Calculated properties

reaction Ru(dmpd)* → Ru* + dmpd* on Ru(10-15) precovered with 13.3 O per nm², 1.35 nm² cell, dmpd: 2,4-dimethylpentadienyl
functional: optB88-vdW//rev-vdW-DF2
remark: the same calculation in rev-vdW-DF2 missed its lab check on clean surfaces' barriers; the surface itself rearranges; the layer rearranges into a higher form than its reference, and a lower one may exist; the search may have missed a lower arrangement of the layer; only an estimate, as no saddle converged
activation barrier relative to the adsorbed reactant: 2.99 eV